First-principles data

Q: What does r2SCAN+U give for trigonal BaNi2F6 (P-31m, no. 162) (remark: the magnetic order is undecided)?
A: The largest atomic moment is 1.75 μB, the magnetisation is 0.34 T and the lead of parallel spins over the best other order is 0.0 meV per magnetic atom.

Task: estimate the r²SCAN result for hexagonal Gd2Os3Al (P6_3/mmc, no. 194).
Answer: largest atomic moment 7.20 μB, magnetisation 1.35 T and size of the spin polarisation at Fermi level 38 %

Q: What does r2SCAN+U give for rhombohedral Al3VO6 (R3, no. 146)?
A: The largest atomic moment is 1.53 μB, the magnetisation is 0.00 T and the lead of parallel spins over the best other order is -2 meV per magnetic atom.

Task: estimate the r²SCAN result for hexagonal FeNb3S6 (P6_322, no. 182).
Answer: largest atomic moment 3.26 μB, magnetisation 0.00 T, size of the spin polarisation at Fermi level 0.00 % and lead of parallel spins over the best other order -7 meV per magnetic atom
In the lab, it shows an ordered moment of 3.8 μB (for Fe, 4.2 K).

Q: What does r2SCANh give for tetragonal BaV4O9 (P4/n, no. 85)?
A: The largest atomic moment is 0.70 μB, the magnetisation is 0.00 T and the lead of parallel spins over the best other order is -3 meV per magnetic atom.

Q: What does r2SCAN+U give for SrMn2F6 (P-31m) (remark: the magnetic order is undecided)?
A: The largest atomic moment is 4.27 μB, the magnetisation is 0.85 T and the lead of parallel spins over the best other order is 0.0 meV per magnetic atom.

Task: estimate the r²SCAN result for tetragonal BaSrMo2O6 (P4/mmm, no. 123).
Answer: largest atomic moment 0.78 μB, magnetisation 0.00 T, size of the spin polarisation at Fermi level 0.00 % and lead of parallel spins over the best other order -112 meV per magnetic atom

Task: estimate the r2SCAN+U result for LuCrO4 (I41/amd).
Answer: largest atomic moment 0.81 μB, magnetisation 0.15 T and lead of parallel spins over the best other order 6 meV per magnetic atom

Q: What does r²SCAN give for monoclinic NiCoAs2S2 (P2_1, no. 4)?
A: The largest atomic moment is 0.61 μB, the magnetisation is 0.13 T, the size of the spin polarisation at Fermi level is 100 % and the lead of parallel spins over the best other order is 18 meV per magnetic atom.

Q: What does r2SCAN+rVV10 give for rutile-type VF2?
A: The largest atomic moment is 2.24 μB, the magnetisation is 0.00 T and the lead of parallel spins over the best other order is -8 meV per magnetic atom.

Q: What does r²SCAN give for cubic AlV2O4?
A: The largest atomic moment is 1.77 μB, the magnetisation is 0.00 T, the size of the spin polarisation at Fermi level is 0.00 % and the lead of parallel spins over the best other order is -219 meV per magnetic atom.

Task: estimate the r²SCAN result for Ti3O(PO4)3 (P21/m).
Answer: largest atomic moment 0.63 μB, magnetisation 0.00 T and lead of parallel spins over the best other order -35 meV per magnetic atom

Q: What does r²SCAN give for TiMn2Al5 (I4/mmm)?
A: The largest atomic moment is 2.91 μB, the magnetisation is 0.56 T, the size of the spin polarisation at Fermi level is 48 % and the lead of parallel spins over the best other order is 17 meV per magnetic atom.

Task: estimate the r²SCAN result for Mo2Fe21C6 (Fm-3m).
Answer: largest atomic moment 2.91 μB, magnetisation 1.74 T, size of the spin polarisation at Fermi level 75 % and lead of parallel spins over the best other order 38 meV per magnetic atom

Q: What does r²SCAN give for orthorhombic Mn2CoPb3 (Cmmm, no. 65)?
A: The largest atomic moment is 3.91 μB, the magnetisation is 0.82 T and the lead of parallel spins over the best other order is 43 meV per magnetic atom.

Q: What does r2SCAN+U give for tetragonal CuMg30MnO32 (P4/mmm, no. 123) (remark: the magnetic order is undecided)?
A: The largest atomic moment is 4.10 μB, the magnetisation is 0.08 T and the lead of parallel spins over the best other order is -131 meV per magnetic atom.